| Compound | Symmetry | Functional | Result |
|---|---|---|---|
| Rb2CoF4 | I4/mmm | r2SCAN+U | absolute value of eQV_zz/h at the cobalt nucleus 94.8 MHz; Co NQR frequency ν_NQR (highest line) 20.0 MHz |
| Rb3KW2S8 | P-3m1 | r2SCAN+rVV10 | valence-band hole effective mass within the ab plane 1.6 m_0; hole mass parallel to the c-axis 7.8 m_0 |
| Rb3Tl2PuO6 | C2/m | r2SCAN+U | Pu-projected spin moment magnitude from a calculation with spin-orbit coupling 1.13 μB |
| Mn2Al3 | I4/mmm | r²SCAN | Mn 3d projected DOS at the Fermi level (states/eV per Mn atom) 0.47; Al 3p projected DOS at the Fermi level (states/eV per Al atom) 0.18 |